DFT results

formula  symmetry  case  method  remark  initial-state O 1s core-level shift ΔE_B with respect to the perfect crystal for the atom at 0.6 Å from the defect centre [eV]  initial-state O 1s core-level shift ΔE_B with respect to the perfect crystal for the atom at 2.0 Å from the defect centre [eV]  initial-state O 1s core-level shift ΔE_B with respect to the perfect crystal for the atom at 2.3 Å from the defect centre [eV]  initial-state O 1s core-level shift ΔE_B with respect to the perfect crystal for the atom at 2.4 Å from the defect centre [eV]  initial-state O 1s core-level shift ΔE_B with respect to the perfect crystal for the atom at 2.6 Å from the defect centre [eV]  initial-state O 1s core-level shift ΔE_B with respect to the perfect crystal for the atom at 2.7 Å from the defect centre [eV]
alpha-quartz silicon dioxide  P3₂21  defect pair of C on the Si site and Al on the Si site, defect charge of -1  DFT-r2SCAN  such values missed their lab check  -1.40  -0.59  -2.09  -0.55  -0.50  -2.16